In2Ga2As3Sb in P3m1
functional: r²SCAN+rVV10
volume: 26.9 A^3/atom